Relaxed structures from a DFT study of hexafluoroacetylacetone (enol) adsorbed on bare TiN(111), ending in Ti

They can include metastable forms and reference structures, such as a clean host or a free molecule. Learned potentials proposed many of the starting structures, and made any amorphous part.

A slab (C5F6H2N36O14Ti48, net moment 5.5 μB), relaxed in r2SCAN+rVV10 with the first 48 atoms held:
111
Lattice="10.3475 0 0 -5.1737 8.9612 0 0 0 29" pbc="T T F"
O 1.725 0 5
O 6.898 0 5
O -0.862 1.494 5
O 4.311 1.494 5
O 1.725 2.987 5
O 6.898 2.987 5
O -0.862 4.481 5
O 4.311 4.481 5
O -3.449 5.974 5
O 1.725 5.974 5
O -0.862 7.468 5
O 4.311 7.468 5
Ti 3.449 0 5.95
Ti 8.623 0 5.95
Ti 0.862 1.494 5.95
Ti 6.036 1.494 5.95
Ti -1.725 2.987 5.95
Ti 3.449 2.987 5.95
Ti 0.862 4.481 5.95
Ti 6.036 4.481 5.95
Ti -1.725 5.974 5.95
Ti 3.449 5.974 5.95
Ti -4.311 7.468 5.95
Ti 0.862 7.468 5.95
N 0 0 7.17
N 5.174 0 7.17
N 2.587 1.494 7.17
N 7.761 1.494 7.17
N 0 2.987 7.17
N 5.174 2.987 7.17
N -2.587 4.481 7.17
N 2.587 4.481 7.17
N 0 5.974 7.17
N 5.174 5.974 7.17
N -2.587 7.468 7.17
N 2.587 7.468 7.17
Ti 1.725 0 8.389
Ti 6.898 0 8.389
Ti -0.862 1.494 8.389
Ti 4.311 1.494 8.389
Ti 1.725 2.987 8.389
Ti 6.898 2.987 8.389
Ti -0.862 4.481 8.389
Ti 4.311 4.481 8.389
Ti -3.449 5.974 8.389
Ti 1.725 5.974 8.389
Ti -0.862 7.468 8.389
Ti 4.311 7.468 8.389
N 8.62 0.005 9.628
N 0.863 1.498 9.623
N 6.041 1.493 9.631
N 3.455 2.99 9.62
N 8.619 2.989 9.633
N 0.859 4.487 9.624
N 6.041 4.481 9.629
N -1.726 5.974 9.63
N 3.451 5.979 9.618
N -4.309 7.469 9.627
N 0.858 7.468 9.63
N -1.718 8.958 9.621
Ti 2.61 1.495 10.84
Ti 2.58 4.48 10.849
Ti 5.149 8.959 10.846
Ti 5.169 0.001 10.877
Ti 7.767 1.499 10.882
Ti -0.006 2.99 10.867
Ti 5.179 2.985 10.863
Ti -2.582 4.484 10.886
Ti -0.007 5.971 10.871
Ti 5.176 5.985 10.867
Ti -2.586 7.466 10.871
Ti 2.582 7.474 10.861
N -3.452 8.942 12.049
N 6.914 0.004 12.094
N 4.321 1.502 12.078
N 9.477 1.496 12.112
N 1.739 3.025 12.052
N 6.911 2.984 12.099
N -0.863 4.483 12.094
N 4.309 4.475 12.063
N 1.719 5.982 12.066
N 6.903 5.963 12.099
N -0.864 7.468 12.102
N 4.288 7.46 12.081
Ti 0.928 1.515 13.109
Ti 6.035 1.486 13.211
Ti 3.453 2.998 13.187
Ti 0.857 4.516 13.206
Ti 6.012 4.458 13.205
Ti 3.44 5.947 13.176
Ti 6.028 7.443 13.217
Ti 0.887 7.476 13.211
Ti 3.498 8.928 13.228
Ti 3.427 0.024 13.269
Ti -1.71 3.019 13.271
Ti -1.75 6.015 13.256
O -2.729 7.453 14.488
O 4.971 8.512 14.941
C 0.469 0.849 15.094
C 1.969 0.828 15.083
C -2.316 8.606 15.227
F 8.902 2.226 15.539
H 2.372 1.647 15.68
H 4.898 8.007 15.773
C -0.26 1.668 16.095
F 0.437 2.702 16.541
F -0.864 7.248 16.488
C -1.778 8.233 16.561
F 9.632 0.967 17.148
F 3.957 0.325 17.172
F -2.759 7.775 17.393

A slab (C5F6H2N36O14Ti48, net moment 5.3 μB), relaxed in r2SCAN+rVV10 with the first 48 atoms held:
111
Lattice="10.3475 0 0 -5.1737 8.9612 0 0 0 29" pbc="T T F"
O 1.725 0 5
O 6.898 0 5
O -0.862 1.494 5
O 4.311 1.494 5
O 1.725 2.987 5
O 6.898 2.987 5
O -0.862 4.481 5
O 4.311 4.481 5
O -3.449 5.974 5
O 1.725 5.974 5
O -0.862 7.468 5
O 4.311 7.468 5
Ti 3.449 0 5.95
Ti 8.623 0 5.95
Ti 0.862 1.494 5.95
Ti 6.036 1.494 5.95
Ti -1.725 2.987 5.95
Ti 3.449 2.987 5.95
Ti 0.862 4.481 5.95
Ti 6.036 4.481 5.95
Ti -1.725 5.974 5.95
Ti 3.449 5.974 5.95
Ti -4.311 7.468 5.95
Ti 0.862 7.468 5.95
N 0 0 7.17
N 5.174 0 7.17
N 2.587 1.494 7.17
N 7.761 1.494 7.17
N 0 2.987 7.17
N 5.174 2.987 7.17
N -2.587 4.481 7.17
N 2.587 4.481 7.17
N 0 5.974 7.17
N 5.174 5.974 7.17
N -2.587 7.468 7.17
N 2.587 7.468 7.17
Ti 1.725 0 8.389
Ti 6.898 0 8.389
Ti -0.862 1.494 8.389
Ti 4.311 1.494 8.389
Ti 1.725 2.987 8.389
Ti 6.898 2.987 8.389
Ti -0.862 4.481 8.389
Ti 4.311 4.481 8.389
Ti -3.449 5.974 8.389
Ti 1.725 5.974 8.389
Ti -0.862 7.468 8.389
Ti 4.311 7.468 8.389
N 3.452 0.002 9.627
N 8.623 -0.001 9.62
N 0.864 1.499 9.623
N 6.035 1.498 9.618
N -1.724 2.996 9.623
N 3.451 2.995 9.628
N 0.866 4.487 9.633
N 6.041 4.488 9.63
N -1.719 5.979 9.629
N 3.451 5.971 9.632
N -4.309 7.463 9.621
N 0.863 7.466 9.628
Ti 2.599 1.515 10.844
Ti 7.763 1.499 10.848
Ti 5.162 8.943 10.839
Ti 5.164 0.005 10.866
Ti 0.004 2.997 10.866
Ti 5.175 2.997 10.864
Ti -2.58 4.485 10.869
Ti 2.579 4.479 10.884
Ti -0.007 5.972 10.885
Ti 5.176 5.98 10.877
Ti -2.581 7.468 10.872
Ti 2.588 7.465 10.863
N -3.424 8.959 12.047
N 6.908 0.004 12.062
N 4.337 1.514 12.082
N 9.452 1.504 12.054
N 1.734 3 12.111
N 6.899 3 12.068
N -0.857 4.488 12.094
N 4.307 4.474 12.094
N -3.443 5.979 12.103
N 1.726 5.966 12.098
N -0.849 7.462 12.1
N 4.302 7.468 12.075
Ti 0.826 1.455 13.108
Ti 3.484 0.002 13.216
Ti 8.624 0.011 13.185
Ti 6.082 1.494 13.177
Ti 3.469 2.942 13.227
Ti -1.739 3.019 13.203
Ti 6.032 4.473 13.213
Ti 3.469 5.984 13.212
Ti 0.908 7.485 13.201
Ti 0.844 4.494 13.27
Ti -1.734 6.025 13.255
Ti -4.314 7.508 13.266
O -2.494 7.587 14.487
O 3.083 1.454 14.936
C 0.894 0.206 15.087
C 1.622 1.517 15.094
C -3.699 7.807 15.225
F 1.404 3.862 15.539
H -0.017 0.265 15.684
H 3.564 1.264 15.765
C 1.277 2.558 16.094
F 0.028 2.481 16.527
F -3.284 5.844 16.457
C -3.664 7.133 16.548
F 5.485 7.176 17.148
F 2.102 2.594 17.155
F -2.779 7.726 17.399

A slab (C5F6H2N36O14Ti48, net moment 6.5 μB), relaxed in r2SCAN+rVV10 with the first 48 atoms held:
111
Lattice="10.3475 0 0 -5.1737 8.9612 0 0 0 29" pbc="T T F"
O 1.725 0 5
O 6.898 0 5
O -0.862 1.494 5
O 4.311 1.494 5
O 1.725 2.987 5
O 6.898 2.987 5
O -0.862 4.481 5
O 4.311 4.481 5
O -3.449 5.974 5
O 1.725 5.974 5
O -0.862 7.468 5
O 4.311 7.468 5
Ti 3.449 0 5.95
Ti 8.623 0 5.95
Ti 0.862 1.494 5.95
Ti 6.036 1.494 5.95
Ti -1.725 2.987 5.95
Ti 3.449 2.987 5.95
Ti 0.862 4.481 5.95
Ti 6.036 4.481 5.95
Ti -1.725 5.974 5.95
Ti 3.449 5.974 5.95
Ti -4.311 7.468 5.95
Ti 0.862 7.468 5.95
N 0 0 7.17
N 5.174 0 7.17
N 2.587 1.494 7.17
N 7.761 1.494 7.17
N 0 2.987 7.17
N 5.174 2.987 7.17
N -2.587 4.481 7.17
N 2.587 4.481 7.17
N 0 5.974 7.17
N 5.174 5.974 7.17
N -2.587 7.468 7.17
N 2.587 7.468 7.17
Ti 1.725 0 8.389
Ti 6.898 0 8.389
Ti -0.862 1.494 8.389
Ti 4.311 1.494 8.389
Ti 1.725 2.987 8.389
Ti 6.898 2.987 8.389
Ti -0.862 4.481 8.389
Ti 4.311 4.481 8.389
Ti -3.449 5.974 8.389
Ti 1.725 5.974 8.389
Ti -0.862 7.468 8.389
Ti 4.311 7.468 8.389
N 3.449 0.011 9.627
N 8.625 0.003 9.627
N 0.867 1.493 9.635
N 6.044 1.509 9.625
N -1.715 2.988 9.631
N 3.454 2.995 9.641
N 0.867 4.476 9.63
N 6.037 4.486 9.63
N -1.721 5.97 9.622
N 3.443 5.97 9.63
N 0.86 7.469 9.625
N 6.032 7.469 9.628
Ti 5.188 0.022 10.842
Ti 2.593 1.516 10.87
Ti 7.769 1.495 10.86
Ti 0.005 2.976 10.88
Ti 5.176 3.003 10.895
Ti -2.576 4.47 10.864
Ti 2.582 4.475 10.885
Ti 0.001 5.959 10.865
Ti 5.153 5.971 10.855
Ti -2.584 7.474 10.85
Ti 2.579 7.462 10.862
Ti -5.166 8.958 10.866
N 6.892 5.98 12.001
N -0.839 7.443 12.021
N 6.896 0 12.07
N -0.862 1.493 12.085
N 4.33 1.524 12.08
N 1.727 2.979 12.121
N 6.904 3.012 12.096
N -0.868 4.491 12.101
N 4.316 4.485 12.116
N 1.718 5.974 12.088
N 4.301 7.468 12.066
N -3.438 8.959 12.103
Ti -1.652 8.943 13.132
Ti 0.837 1.458 13.241
Ti 6.069 1.515 13.2
Ti -1.708 2.991 13.213
Ti 0.846 4.48 13.216
Ti 3.436 5.999 13.205
Ti 0.85 7.474 13.196
Ti 6.013 7.456 13.246
Ti 3.434 8.956 13.18
Ti 3.477 3 13.27
Ti 6.089 4.579 13.276
Ti -1.764 6.031 13.281
O 6.811 6.11 14.571
O -3.883 8.941 14.925
C 2.748 0.027 15.12
C -1.731 7.665 15.113
C -2.313 6.313 15.271
F 2.976 2.363 15.621
H -0.797 7.718 15.676
H -4.377 8.74 15.742
C 3.08 1.053 16.142
F 7.656 4.341 16.503
F 4.322 0.95 16.596
C -2.302 5.629 16.589
F -1.082 5.661 17.146
F 2.238 1.064 17.192
F -3.153 6.218 17.477

A slab (C5F6H2N36O14Ti48, net moment 5.1 μB), relaxed in r2SCAN+rVV10 with the first 48 atoms held:
111
Lattice="10.3475 0 0 -5.1737 8.9612 0 0 0 29" pbc="T T F"
O 1.725 0 5
O 6.898 0 5
O -0.862 1.494 5
O 4.311 1.494 5
O 1.725 2.987 5
O 6.898 2.987 5
O -0.862 4.481 5
O 4.311 4.481 5
O -3.449 5.974 5
O 1.725 5.974 5
O -0.862 7.468 5
O 4.311 7.468 5
Ti 3.449 0 5.95
Ti 8.623 0 5.95
Ti 0.862 1.494 5.95
Ti 6.036 1.494 5.95
Ti -1.725 2.987 5.95
Ti 3.449 2.987 5.95
Ti 0.862 4.481 5.95
Ti 6.036 4.481 5.95
Ti -1.725 5.974 5.95
Ti 3.449 5.974 5.95
Ti -4.311 7.468 5.95
Ti 0.862 7.468 5.95
N 0 0 7.17
N 5.174 0 7.17
N 2.587 1.494 7.17
N 7.761 1.494 7.17
N 0 2.987 7.17
N 5.174 2.987 7.17
N -2.587 4.481 7.17
N 2.587 4.481 7.17
N 0 5.974 7.17
N 5.174 5.974 7.17
N -2.587 7.468 7.17
N 2.587 7.468 7.17
Ti 1.725 0 8.389
Ti 6.898 0 8.389
Ti -0.862 1.494 8.389
Ti 4.311 1.494 8.389
Ti 1.725 2.987 8.389
Ti 6.898 2.987 8.389
Ti -0.862 4.481 8.389
Ti 4.311 4.481 8.389
Ti -3.449 5.974 8.389
Ti 1.725 5.974 8.389
Ti -0.862 7.468 8.389
Ti 4.311 7.468 8.389
N 3.45 0.009 9.627
N 0.861 1.494 9.632
N 6.042 1.493 9.627
N 3.444 2.99 9.629
N 8.624 2.983 9.628
N 0.861 4.479 9.624
N 6.034 4.482 9.626
N -1.723 5.98 9.62
N 3.451 5.977 9.63
N -4.313 7.475 9.627
N 0.87 7.471 9.628
N 3.454 8.957 9.635
Ti 5.167 2.963 10.848
Ti 7.758 4.473 10.845
Ti 0.002 5.979 10.848
Ti 0.009 0 10.878
Ti 2.581 1.507 10.874
Ti 7.756 1.487 10.884
Ti -0.006 2.984 10.87
Ti 2.575 4.487 10.857
Ti 5.169 5.993 10.856
Ti -2.602 7.472 10.867
Ti 2.593 7.453 10.886
Ti 0.012 8.96 10.862
N 6.902 0.003 12.094
N 4.295 1.505 12.091
N 9.484 1.492 12.097
N 1.704 2.984 12.073
N 6.912 2.952 12.1
N -0.849 4.486 12.059
N 4.337 4.49 12.06
N -3.434 6.004 12.051
N 1.713 5.98 12.083
N -0.855 7.485 12.063
N 4.318 7.461 12.113
N -3.462 8.958 12.103
Ti 6.14 4.508 13.149
Ti -1.688 6.006 13.147
Ti 3.437 0 13.182
Ti 0.861 1.505 13.215
Ti -1.691 3.027 13.242
Ti 3.446 3.061 13.241
Ti 0.872 4.484 13.183
Ti 0.877 7.483 13.204
Ti 3.446 8.959 13.212
Ti 5.994 1.523 13.261
Ti 3.465 5.906 13.292
Ti 6.028 7.422 13.254
O 5.137 5.652 14.528
C 4.947 3.144 14.838
O 7.322 3.655 14.885
C 4.316 4.538 14.955
C 6.307 2.611 15.172
H 4.202 2.434 15.257
H 7.466 4.25 15.645
F 3.038 6.05 16.224
C 3.733 4.887 16.297
C 6.579 2.082 16.547
F 7.705 1.35 16.602
F 2.896 3.935 16.73
F 5.564 1.329 16.981
F 4.673 5.064 17.245
F 6.755 3.095 17.445

A slab (C5F6H2N36O14Ti48, net moment 4.2 μB), relaxed in r2SCAN+rVV10 with the first 48 atoms held:
111
Lattice="10.3475 0 0 -5.1737 8.9612 0 0 0 29" pbc="T T F"
O 1.725 0 5
O 6.898 0 5
O -0.862 1.494 5
O 4.311 1.494 5
O 1.725 2.987 5
O 6.898 2.987 5
O -0.862 4.481 5
O 4.311 4.481 5
O -3.449 5.974 5
O 1.725 5.974 5
O -0.862 7.468 5
O 4.311 7.468 5
Ti 3.449 0 5.95
Ti 8.623 0 5.95
Ti 0.862 1.494 5.95
Ti 6.036 1.494 5.95
Ti -1.725 2.987 5.95
Ti 3.449 2.987 5.95
Ti 0.862 4.481 5.95
Ti 6.036 4.481 5.95
Ti -1.725 5.974 5.95
Ti 3.449 5.974 5.95
Ti -4.311 7.468 5.95
Ti 0.862 7.468 5.95
N 0 0 7.17
N 5.174 0 7.17
N 2.587 1.494 7.17
N 7.761 1.494 7.17
N 0 2.987 7.17
N 5.174 2.987 7.17
N -2.587 4.481 7.17
N 2.587 4.481 7.17
N 0 5.974 7.17
N 5.174 5.974 7.17
N -2.587 7.468 7.17
N 2.587 7.468 7.17
Ti 1.725 0 8.389
Ti 6.898 0 8.389
Ti -0.862 1.494 8.389
Ti 4.311 1.494 8.389
Ti 1.725 2.987 8.389
Ti 6.898 2.987 8.389
Ti -0.862 4.481 8.389
Ti 4.311 4.481 8.389
Ti -3.449 5.974 8.389
Ti 1.725 5.974 8.389
Ti -0.862 7.468 8.389
Ti 4.311 7.468 8.389
N 3.452 0.002 9.626
N 8.622 0.004 9.619
N 0.865 1.496 9.623
N 6.032 1.499 9.627
N -1.724 2.989 9.621
N 3.452 2.994 9.626
N 0.869 4.48 9.627
N 6.034 4.487 9.63
N -1.721 5.975 9.622
N 3.45 5.975 9.628
N 0.861 7.472 9.624
N 6.035 7.467 9.623
Ti 2.596 1.515 10.85
Ti 5.169 0 10.872
Ti 10.342 -0.001 10.854
Ti 7.749 1.501 10.854
Ti -0.004 2.978 10.861
Ti 5.168 2.993 10.881
Ti -2.582 4.478 10.861
Ti 2.602 4.477 10.878
Ti 0.002 5.968 10.858
Ti 5.171 5.986 10.875
Ti -2.582 7.461 10.852
Ti 2.58 7.464 10.86
N 1.731 0.013 12.048
N 6.908 0.005 12.081
N 4.323 1.525 12.103
N 9.462 1.502 12.066
N 1.731 3.007 12.079
N 6.901 3.007 12.072
N -0.862 4.476 12.065
N 4.303 4.479 12.114
N -3.447 5.978 12.092
N 1.734 5.958 12.074
N -0.848 7.44 12.091
N 4.303 7.472 12.07
Ti 3.472 0.027 13.211
Ti 8.644 0.007 13.171
Ti 0.874 1.485 13.19
Ti 6.072 1.484 13.207
Ti -1.729 3.002 13.191
Ti 0.832 4.513 13.189
Ti 6.03 4.475 13.2
Ti -1.729 5.994 13.225
Ti 3.447 6.005 13.206
Ti 0.884 7.486 13.209
Ti 3.383 2.937 13.29
Ti -4.304 7.522 13.261
O -2.456 7.455 14.445
O 0.068 8.949 14.445
C 2.37 1.234 14.711
C 1.238 0.248 15.024
C -3.624 7.774 15.185
H 5.096 0.04 15.397
F 3.668 3.055 15.481
H 0.504 0.584 15.763
C 2.883 1.908 15.894
F 6.804 5.738 16.36
C -3.695 7.076 16.496
F 3.774 1.197 16.641
F 2.001 2.407 16.758
F 5.477 7.305 17.096
F -2.724 7.474 17.354

A slab (C5F6H2N36O14Ti48, net moment 1.5 μB), relaxed in rev-vdW-DF2 with the first 48 atoms held:
111
Lattice="10.362 0 0 -5.181 8.9737 0 0 0 29.0406" pbc="T T F"
O 1.727 0 5.007
O 6.908 0 5.007
O -0.863 1.496 5.007
O 4.317 1.496 5.007
O 1.727 2.991 5.007
O 6.908 2.991 5.007
O -0.863 4.487 5.007
O 4.317 4.487 5.007
O -3.454 5.982 5.007
O 1.727 5.982 5.007
O -0.863 7.479 5.007
O 4.317 7.479 5.007
Ti 3.454 0 5.958
Ti 8.635 0 5.958
Ti 0.863 1.496 5.958
Ti 6.045 1.496 5.958
Ti -1.727 2.991 5.958
Ti 3.454 2.991 5.958
Ti 0.863 4.487 5.958
Ti 6.045 4.487 5.958
Ti -1.727 5.982 5.958
Ti 3.454 5.982 5.958
Ti -4.317 7.479 5.958
Ti 0.863 7.479 5.958
N 0 0 7.18
N 5.181 0 7.18
N 2.591 1.496 7.18
N 7.772 1.496 7.18
N 0 2.991 7.18
N 5.181 2.991 7.18
N -2.591 4.487 7.18
N 2.591 4.487 7.18
N 0 5.982 7.18
N 5.181 5.982 7.18
N -2.591 7.479 7.18
N 2.591 7.479 7.18
Ti 1.727 0 8.401
Ti 6.908 0 8.401
Ti -0.863 1.496 8.401
Ti 4.317 1.496 8.401
Ti 1.727 2.991 8.401
Ti 6.908 2.991 8.401
Ti -0.863 4.487 8.401
Ti 4.317 4.487 8.401
Ti -3.454 5.982 8.401
Ti 1.727 5.982 8.401
Ti -0.863 7.479 8.401
Ti 4.317 7.479 8.401
N 3.458 0.001 9.639
N 8.633 0 9.633
N 0.865 1.501 9.632
N 6.04 1.501 9.634
N -1.728 2.998 9.635
N 3.456 3 9.642
N 0.869 4.492 9.645
N 6.049 4.494 9.642
N -1.719 5.986 9.641
N 3.456 5.98 9.644
N -4.315 7.473 9.632
N 0.862 7.474 9.641
Ti 5.174 0.002 10.877
Ti 2.603 1.515 10.86
Ti 7.771 1.501 10.863
Ti 0.001 2.997 10.875
Ti 5.183 3.005 10.882
Ti -2.583 4.49 10.882
Ti 2.588 4.489 10.897
Ti -0.002 5.977 10.902
Ti 5.184 5.989 10.89
Ti -2.583 7.476 10.879
Ti 2.587 7.473 10.874
Ti 5.168 8.96 10.85
N 1.751 0 12.057
N 6.916 0.002 12.091
N 4.338 1.514 12.108
N 9.463 1.508 12.085
N 1.734 3.004 12.13
N 6.91 3.005 12.097
N -0.856 4.492 12.126
N 4.314 4.48 12.124
N -3.452 5.984 12.12
N 1.731 5.971 12.128
N -0.848 7.472 12.118
N 4.308 7.474 12.108
Ti 0.83 1.453 13.12
Ti 8.642 0.006 13.191
Ti 6.083 1.498 13.187
Ti 8.615 3.023 13.203
Ti 6.041 4.479 13.22
Ti 3.471 5.986 13.213
Ti 0.906 7.491 13.208
Ti -1.711 8.963 13.229
Ti 3.46 2.942 13.25
Ti 0.851 4.494 13.273
Ti -1.748 6.038 13.263
Ti -4.303 7.528 13.273
O -2.502 7.587 14.526
O 3.095 1.447 14.959
C 0.889 0.207 15.105
C 1.627 1.519 15.119
C -3.711 7.818 15.259
F 1.428 3.885 15.552
H -0.033 0.272 15.699
H 3.585 1.247 15.794
C 1.285 2.566 16.118
F -3.335 5.828 16.493
F 0.023 2.501 16.552
C -3.708 7.131 16.583
F 2.112 2.605 17.194
F 5.435 7.184 17.167
F -2.824 7.717 17.463

A slab (C5F6H2N36O14Ti48), relaxed in vdW-DF2 with the first 48 atoms held:
111
Lattice="10.6041 0 0 -5.3021 9.1834 0 0 0 29.7192" pbc="T T F"
O 1.768 0 5.124
O 7.069 0 5.124
O -0.883 1.531 5.124
O 4.418 1.531 5.124
O 1.768 3.061 5.124
O 7.069 3.061 5.124
O -0.883 4.592 5.124
O 4.418 4.592 5.124
O -3.535 6.122 5.124
O 1.768 6.122 5.124
O -0.883 7.653 5.124
O 4.418 7.653 5.124
Ti 3.534 0 6.098
Ti 8.837 0 6.098
Ti 0.883 1.531 6.098
Ti 6.186 1.531 6.098
Ti -1.768 3.061 6.098
Ti 3.534 3.061 6.098
Ti 0.883 4.592 6.098
Ti 6.186 4.592 6.098
Ti -1.768 6.122 6.098
Ti 3.534 6.122 6.098
Ti -4.418 7.653 6.098
Ti 0.883 7.653 6.098
N 0 0 7.348
N 5.302 0 7.348
N 2.651 1.531 7.348
N 7.953 1.531 7.348
N 0 3.061 7.348
N 5.302 3.061 7.348
N -2.651 4.592 7.348
N 2.651 4.592 7.348
N 0 6.122 7.348
N 5.302 6.122 7.348
N -2.651 7.653 7.348
N 2.651 7.653 7.348
Ti 1.768 0 8.597
Ti 7.069 0 8.597
Ti -0.883 1.531 8.597
Ti 4.418 1.531 8.597
Ti 1.768 3.061 8.597
Ti 7.069 3.061 8.597
Ti -0.883 4.592 8.597
Ti 4.418 4.592 8.597
Ti -3.535 6.122 8.597
Ti 1.768 6.122 8.597
Ti -0.883 7.653 8.597
Ti 4.418 7.653 8.597
N 3.531 0.004 9.865
N 8.84 0 9.854
N 0.887 1.531 9.866
N 6.187 1.536 9.852
N -1.762 3.066 9.855
N 3.532 3.065 9.87
N 0.889 4.594 9.865
N 6.189 4.599 9.861
N -1.765 6.129 9.862
N 3.534 6.115 9.866
N 0.881 7.653 9.855
N 6.185 7.65 9.861
Ti 5.287 0.011 11.127
Ti 7.96 1.535 11.112
Ti 2.653 1.551 11.13
Ti 0.01 3.056 11.128
Ti 5.301 3.066 11.123
Ti -2.639 4.594 11.125
Ti -0.009 6.117 11.134
Ti 5.294 6.13 11.137
Ti -2.648 7.65 11.14
Ti 2.647 7.641 11.112
Ti 5.293 9.175 11.127
Ti 2.651 4.586 11.155
N 1.781 0.009 12.369
N 7.073 0.005 12.352
N 4.439 1.537 12.382
N 9.706 1.532 12.379
N 1.77 3.053 12.437
N 7.077 3.071 12.372
N -0.894 4.588 12.371
N 4.421 4.596 12.41
N -3.529 6.128 12.401
N 1.771 6.12 12.407
N -0.878 7.645 12.391
N 4.41 7.662 12.371
Ti 0.806 1.493 13.522
Ti 6.21 1.541 13.487
Ti -1.76 3.092 13.506
Ti 0.847 4.607 13.528
Ti 6.215 4.578 13.502
Ti 3.544 6.154 13.548
Ti 0.913 7.692 13.492
Ti 3.503 9.169 13.486
Ti 3.588 3.049 13.551
Ti -1.752 6.146 13.585
Ti -4.43 7.674 13.593
Ti -1.725 9.168 13.552
F 2.635 4.584 14.792
O -2.532 7.7 14.828
O 3.17 1.414 15.343
C 1.012 0.117 15.527
C -3.779 7.878 15.592
H 0.053 0.177 16.04
C 1.856 1.237 16.008
H 3.907 1.379 15.991
F -3.354 5.849 16.796
C 1.561 2.152 16.949
C -3.705 7.179 16.909
F 2.361 3.172 17.301
F 5.697 7.239 17.571
F 0.428 2.141 17.658
F -2.757 7.744 17.772

A slab (C5F6H2N36O14Ti48), relaxed in rev-vdW-DF2 with the first 48 atoms held:
111
Lattice="10.362 0 0 -5.181 8.9737 0 0 0 29.0406" pbc="T T F"
O 1.727 0 5.007
O 6.908 0 5.007
O -0.863 1.496 5.007
O 4.317 1.496 5.007
O 1.727 2.991 5.007
O 6.908 2.991 5.007
O -0.863 4.487 5.007
O 4.317 4.487 5.007
O -3.454 5.982 5.007
O 1.727 5.982 5.007
O -0.863 7.479 5.007
O 4.317 7.479 5.007
Ti 3.454 0 5.958
Ti 8.635 0 5.958
Ti 0.863 1.496 5.958
Ti 6.045 1.496 5.958
Ti -1.727 2.991 5.958
Ti 3.454 2.991 5.958
Ti 0.863 4.487 5.958
Ti 6.045 4.487 5.958
Ti -1.727 5.982 5.958
Ti 3.454 5.982 5.958
Ti -4.317 7.479 5.958
Ti 0.863 7.479 5.958
N 0 0 7.18
N 5.181 0 7.18
N 2.591 1.496 7.18
N 7.772 1.496 7.18
N 0 2.991 7.18
N 5.181 2.991 7.18
N -2.591 4.487 7.18
N 2.591 4.487 7.18
N 0 5.982 7.18
N 5.181 5.982 7.18
N -2.591 7.479 7.18
N 2.591 7.479 7.18
Ti 1.727 0 8.401
Ti 6.908 0 8.401
Ti -0.863 1.496 8.401
Ti 4.317 1.496 8.401
Ti 1.727 2.991 8.401
Ti 6.908 2.991 8.401
Ti -0.863 4.487 8.401
Ti 4.317 4.487 8.401
Ti -3.454 5.982 8.401
Ti 1.727 5.982 8.401
Ti -0.863 7.479 8.401
Ti 4.317 7.479 8.401
N 3.458 0.002 9.64
N 8.631 0.004 9.632
N 0.867 1.498 9.635
N 6.037 1.502 9.642
N -1.727 2.992 9.633
N 3.457 2.996 9.64
N 0.873 4.486 9.639
N 6.043 4.493 9.641
N -1.723 5.985 9.635
N 3.455 5.983 9.64
N -4.317 7.478 9.636
N 0.862 7.481 9.638
Ti 10.351 0.001 10.865
Ti 2.601 1.515 10.866
Ti 7.757 1.506 10.868
Ti -0.005 2.98 10.872
Ti 5.175 3.005 10.899
Ti -2.579 4.487 10.872
Ti 2.615 4.484 10.895
Ti 0.004 5.975 10.872
Ti 5.177 5.996 10.884
Ti -2.587 7.471 10.869
Ti 2.582 7.472 10.872
Ti -0.002 8.972 10.883
N 1.732 0.015 12.062
N 6.919 0.007 12.105
N 4.324 1.528 12.124
N 9.474 1.507 12.094
N 1.731 3.009 12.098
N 6.909 3.012 12.098
N -0.859 4.482 12.097
N 1.741 5.968 12.104
N 6.906 5.981 12.113
N -0.847 7.448 12.107
N 4.309 7.479 12.101
N 4.313 4.484 12.152
Ti 3.473 0.014 13.229
Ti 8.661 0.006 13.176
Ti 0.878 1.479 13.2
Ti 6.062 1.481 13.224
Ti -1.735 3.008 13.192
Ti 0.843 4.514 13.194
Ti 6.045 4.479 13.2
Ti -1.739 6.009 13.236
Ti 3.454 6.005 13.21
Ti 0.875 7.499 13.225
Ti 3.378 2.936 13.313
Ti -4.297 7.537 13.268
O -2.463 7.459 14.486
O 0.083 8.964 14.481
C 2.364 1.241 14.739
C 1.229 0.247 15.048
C -3.634 7.786 15.221
H 5.112 0.048 15.443
F 3.688 3.068 15.502
H 0.478 0.587 15.779
C 2.881 1.912 15.924
F 6.751 5.716 16.373
C -3.745 7.068 16.524
F 3.776 1.193 16.684
F 1.997 2.427 16.795
F 5.422 7.31 17.108
F -2.778 7.439 17.418
